Computed values

Within PBEsol+DMFT, Sc1 Ti3 (P63/mmc) is found to have a largest persistent d-electron local moment in the paramagnet of 0.171 μ_B and a largest instantaneous d-electron local moment of 1.690 μ_B.